Computed values

Q: What does r2SCAN+rVV10 give for amorphous Si45H40N15 at 2.065 g/cm³ (remark: a learned potential made the glass; this method failed its lab check; its conductivities tend to be low)?
A: The Allen-Feldman thermal conductivity at 300 K is 0.580 W/(m K) and the thermal diffusivity at 300 K is 0.318 mm²/s.

Task: estimate the r2SCAN+rVV10 result for a-Ge-Te-Se (32 at.% Te and 24 at.% Se, balance Ge) (remark: a learned potential made the glass; this method failed its lab check; its conductivities tend to be low).
Answer: Allen-Feldman thermal conductivity at 300 K 0.171 W/(m K) and thermal diffusivity at 300 K 0.127 mm²/s

Task: estimate the r2SCAN+rVV10 result for amorphous silicon yttrium aluminum oxide (Si0.57Y0.27Al0.16O1.785) (remark: a learned potential made the glass; this method failed its lab check; its conductivities tend to be low).
Answer: Allen-Feldman thermal conductivity at 300 K 0.810 W/(m K) and thermal diffusivity at 300 K 0.399 mm²/s

Task: estimate the r2SCAN+rVV10 result for a-Te-Se-Ge (20 at.% Se and 5 at.% Ge, balance Te) (remark: a learned potential made the glass; this method failed its lab check; its conductivities tend to be low).
Answer: Allen-Feldman thermal conductivity at 300 K 0.137 W/(m K) and thermal diffusivity at 300 K 0.119 mm²/s

Q: What does r2SCAN+rVV10 give for amorphous Sb53Ge14Se33 (remark: a learned potential made the glass; this method failed its lab check; its conductivities tend to be low)?
A: The Allen-Feldman thermal conductivity at 300 K is 0.158 W/(m K) and the thermal diffusivity at 300 K is 0.119 mm²/s.

Q: What does r2SCAN+rVV10 give for a-ITZO (Zn:In:Sn = 41:38:21) (remark: a learned potential made the glass; this method failed its lab check; its conductivities tend to be low)?
A: The Allen-Feldman thermal conductivity at 300 K is 0.806 W/(m K) and the thermal diffusivity at 300 K is 0.309 mm²/s.

Q: What does r2SCAN+rVV10 give for amorphous N52Si48 at 2.686 g/cm³ (remark: a learned potential made the glass; this method failed its lab check; its conductivities tend to be low)?
A: The Allen-Feldman thermal conductivity at 300 K is 1.21 W/(m K) and the thermal diffusivity at 300 K is 0.635 mm²/s.

Q: What does r2SCAN+rVV10 give for a-Ge-Te-As (32 at.% Te and 29 at.% As, balance Ge) (remark: a learned potential made the glass; this method failed its lab check; its conductivities tend to be low)?
A: The Allen-Feldman thermal conductivity at 300 K is 0.173 W/(m K) and the thermal diffusivity at 300 K is 0.124 mm²/s.